Calculated properties

Crystal, Symmetry, System, Functional, Remark, Result
beta-Ga2O3, C2/m, "Mn on Ga's site, octahedral Ga site, charge +1, 3 unpaired electrons, no free-carrier scattering, 1e20 defects/cm³, axes b < c < a", r²SCAN + T-matrix and Boltzmann transport, this method missed its lab check on dopants that give free carriers; the defect's scattering is probably a little low; leaves out scattering by the defect's spin or reorientation, lattice thermal conductivity along the a axis at 300 K 13.8 W m⁻¹ K⁻¹; lattice contribution to the thermal conductivity along [010] at 300 K 22.0 W m⁻¹ K⁻¹; phonon thermal conductivity normal to the (001) plane at 300 K 17.7 W m⁻¹ K⁻¹
gaseous AsOBr, -, name: bromooxoarsenic, G0W0@ωB97X-D3(BJ)//ωB97X-D3(BJ), -, "IE of occupied level 1, numbered from the top with degenerate levels merged 10.7 eV; IE of occupied level 2, numbered from the top with degenerate levels merged 11.1 eV; IE of occupied level 3, numbered from the top with degenerate levels merged 13.2 eV; IE of occupied level 4, numbered from the top with degenerate levels merged 14.0 eV; IE of occupied level 5, numbered from the top with degenerate levels merged 18.8 eV"
"ScF₃(100), fivefold site", -, "ligand transfer F* + GaCl3 → Cl* + GaFCl2, which hands Cl to a top Sc atom (originally bonded to 5 F), surface area of 1.62 nm² per cell", rev-vdW-DF2//r²SCAN+rVV10, not checked against measurements, adsorption energy before reaction (negative if bound) -1.65 eV; reaction energy from the separated reactants to the separated products 0.47 eV
α-cristobalite SiO2(101) with 4.9 single silanols per nm², -, "band of the O-H stretch of weakly hydrogen-bonded OH bonded to Si (the higher in wavenumber of 2 such; one mode per cell) at the reacting site before the step O-HfBr3* + NH3 → O-HfBr2(NH2)* + HBr (earlier: HfBr4 binds at O-H and loses Br as HBr), 1.6 nm² cell", DFT-PBEsol, -, bond length averaged over the stretching bonds 0.977 Å
α-Al₂O₃, "R3̄c, rhombohedral", "Zr_Al–Hᵢ pair, charge -1, spin 1/2, about C1 symmetry, nucleus: Al with 6 O at 1.82 to 1.98 Å, 3.63 Å from the atom with the most spin", r²SCAN on HSE06 geometries, -, ²⁷Al nuclear quadrupole coupling constant (NQCC) -3.47 MHz; Voronoi atomic spin population ρ 0.003 electrons
"indium gallium oxide (amorphous, 2 In per 1 Ga)", -, "O atom (neighbours Ga at 1.90 Å (which has 4 O), In at 2.10 Å (5 O), In at 2.21 Å (5 O)), undefected host, quenched structure no. 3, broadening width 1 eV, energies corrected to reproduce the experimental peak in ZnO", LAK with a full core hole on r²SCAN geometries, not checked against measurements; a learned potential made the glass, "O K-edge XAS peak cross-section (1st of 2 peaks) 0.92 Mb; O K-edge XANES peak height (absolute cross section, 2nd of 2 peaks) 0.79 Mb"
the gas-phase dissociative electron attachment e⁻ + Hf(OMe)4(thf) → Hf(OMe)3(thf)⁻ (as loosely held pieces) + OCH3, -, thf: tetrahydrofuran, ωB97M-V//ωB97X-D3(BJ), not checked against measurements, thermochemical threshold at 0 K 5.02 eV
parallel bilayer of GaSe-type AlS on GaS in AbbA BccB stacking, -, "sites labeled bottom to top, uppercase for anions and lowercase for cations, strained to the same lattice parameter", rev-vdW-DF2, not checked against measurements, interlayer spacing d (between the facing atomic planes) 3.156 Å; potential step ΔV (upper minus lower vacuum) 24.3 mV; interlayer shear phonon frequency with the layers treated as rigid 18.2 1/cm; rigid-layer breathing mode frequency 35.6 1/cm
unsupported 8-cation-layer (011) slab cleaved from ferroelectric o-ZrO₂ (Pca21), -, "polarization along c, per 38 Å² cell: 2 H₂O on each side, 1 H⁺ removed from the positive side and added to the negative side", one-shot HSE06 on r²SCAN+rVV10 orbitals and geometries, not checked against measurements; the bare film is only metastable; sensitive to the arrangement of H, "change in ionization potential relative to the bare film (from the bulk VBM, averaged over both surfaces) 0.55 eV"
bare AlN(10-10), -, "ordered monolayer of the alcohol C10H5F17O (R-OH → RO* + H*, R = 1H,1H,2H,2H-perfluorodecyl, H* on a surface anion), 3.24 molecules per nm², 1 per cell", rev-vdW-DF2, this kind of calculation missed its lab check; such changes were mostly too negative, "work function shift ΔΦ on coating (vacuum-level step, excluding band bending) 1.69 eV"
"indium gallium oxide (amorphous, 1 In per 2 Ga)", -, "O atom (bonded to 2 In and 1 Ga; 2.42 Å from the defect) at interstitial H (charge -1; as a hydroxyl; nearest metals Ga at 2.4 Å, Ga at 2.6 Å, In at 2.7 Å, Ga at 2.9 Å and In at 2.9 Å)", DFT-r2SCAN, "such values missed their lab check; a learned potential made the glass; metals trap two of the electrons, and in HSE06 such forms are almost never as stable as charge +1; includes a lasting rearrangement of the glass", ¹⁷O quadrupole coupling constant (C_Q) 3.93 MHz; EFG tensor asymmetry 0.23
hydroxylated (1̄11) surface of monoclinic HfO₂ with 2.3 terminal and 2.3 bridging OH groups per nm², -, "N atom (in C4H12N2Zr; bonded to 2 C and Zr, and to Hf of the surface) of the adsorbed product of the step O-H* + O-Zr(NMe2)3* → (O)2Zr(NMe2)2* + HNMe2 (earlier: Zr(NMe2)4 binds at O-H and loses NMe2 as HNMe2), at a coverage of 0.76/nm²", r²SCAN ΔSCF on r²SCAN+rVV10 geometries, "its lab check passed, but had no case like this; the product may have lower forms", BE(N 1s) relative to E_vac of the surface prior to adsorption (single-line experimental calibration) 402.98 eV
"indium zinc oxide (amorphous, 1 In per 3 Zn)", -, "O atom (bonded to 2 In and 2 Zn at 2.01 to 2.28 Å), defect-free, melt-quenched sample 5", r²SCAN with semicore states, such values missed their lab check; a learned potential made the glass, ¹⁷O quadrupole coupling constant (C_Q) -1.54 MHz
clean Mo(110), -, "surface Mo atom (bonded to 10 Mo, and to 2 C and Ru of the adsorbate; 0.2 Å above the adsorbate-free surface's top heavy atom) beside intact adsorbed RuCp2, at a coverage of 0.89/nm²", r²SCAN on r²SCAN+rVV10 geometries, "partly dissociated, with a bond stretched by over 18%", Bader atomic charge q(Mo) in the electronic ground state 0.48 e; Bader charge of Mo with the core hole (hole charge included) 0.00 e
"gallium zinc oxide (amorphous, 5 Ga per 1 Zn)", -, "O atom (neighbours Ga at 1.83 Å (which has 4 O), Ga at 1.96 Å (5 O), Ga at 1.97 Å (5 O)), defect-free, melt-quenched sample 7", r²SCAN ΔSCF, not checked against measurements; a learned potential made the glass, ΔBE(O 1s) relative to the O mean in the defect-free film -0.46 eV
amorphous Ga-Zn oxide (Ga:Zn = 1:1), -, "O atom (bonded to 2 Ga and 1 Zn at 1.82 to 1.94 Å), defect-free, quenched sample 8", r²SCAN with semicore states, such values missed their lab check; a learned potential made the glass, ¹⁷O quadrupole coupling constant (C_Q) 5.54 MHz
sublimation of ZnBr₂, -, framework-type crystal in I41/acd with 16 f.u./primitive cell, rev-vdW-DF2, "this method missed its lab check on differences between like compounds; probably too high, as the crystal has no thermal expansion or disorder", entropy change from crystal to vapour at 298 K and a pressure of 1 bar 166 J/(mol K)
Ni(CH₂CHCH₂)₂* → Ni(CH₂CHCH₂)(CH₂CHCH)* + H* on Cl-precovered Ni/Si-terminated NiSi(111) (5.2 Cl/nm²), -, in-plane cell area 1.16 nm², optB88-vdW//rev-vdW-DF2, "the same calculation in rev-vdW-DF2 missed its lab check on clean surfaces' barriers; the barrier may be too high, as the path starts above the reactants' lowest state; the layer rearranges into a higher form than its reference, and a lower one may exist; the search may have missed a lower arrangement of the layer; it binds differently on the clean surface", "change in apparent activation energy relative to the clean surface, both measured from the gas phase 1.60 eV"
non-crystalline SiC hydrogenated to 42 at.% H (cell formula Si₄₀C₄₄H₆₀), -, "reaction Si-H + CH3OH → Si-OCH3 + H2 of one molecule with one Si-H bond, at one 1.5 Å bond picked for a low transition state and for a low product, with the attacked Si bonded to 1 H and 3 C, and the leaving H to 1 Si, before the molecule comes", r²SCAN+rVV10, the glass is a bond-switching model, Bader charge on Si at the site of attack 2.70 e; leaving H Bader charge -0.67 e
clean Co(0001), -, "ordered monolayer of the alcohol C10H5F17O (R-OH → RO* + ½ H2, R = 1H,1H,2H,2H-perfluorodecyl), 3.17 × 10¹⁴ molecules/cm², 1 per cell", optB88-vdW on rev-vdW-DF2 geometries, not checked against measurements, monolayer formation energy per molecule from the uncoated substrate and the vapor (negative values favorable) -1.95 eV
reaction HfCp2Cl2(g) + 15/8 SiH3Cl(g) → HfSi(s) + 13/8 CpH(g) + 7/8 SiCl2(g) + 15/16 C2H4(g) + 17/8 HCl(g), -, -, optB88-vdW//rev-vdW-DF2, "this method missed its lab check, putting depositions too far uphill", "ΔEel for the reaction 4.99 eV; reaction free energy ΔG(T = 200 °C, pi = 1 bar for each gas) 3.09 eV; reaction free energy ΔG(T = 300 °C, pi = 1 bar for each gas) 2.68 eV; reaction free energy ΔG(T = 400 °C, pi = 1 bar for each gas) 2.29 eV"
adsorbate-free rutile-type SnO₂(110), -, "ordered monolayer of the sulfonic acid C12H26O3S (R-SO3H → RSO3* + H*, R = dodecyl, H* on a surface anion)", r²SCAN+rVV10 on rev-vdW-DF2 geometries, "this kind of calculation missed its lab check; sensitive to the slab's thickness; at one density or more, not every molecule is bonded to the surface", "most stable coverage by energy per molecule (among 2.33, 3.11 and 4.66) 2.33 molecules/nm²"
"indium zinc oxide (amorphous, 1 In per 1 Zn)", -, "O atom (bonded to 1 In and 3 Zn; 3.12 Å from the defect) at an O vacancy holding one H (charge +1; as H on metal; the missing O was bonded to 1 In and 2 Zn; nearest metals Zn at 1.8 Å, Zn at 1.9 Å, In at 2.4 Å, In at 3.4 Å and Zn at 3.5 Å)", HSE06 on r²SCAN geometries, such values missed their lab check; a learned potential made the glass, ¹⁷O quadrupole coupling constant (C_Q) -2.47 MHz
Ta₂C, "P3̄m1, trigonal", Pd_Ta center, DFT-r2SCAN, not checked against measurements, heat of solution of palladium (references: bulk Pd and bulk Ta) 2.74 eV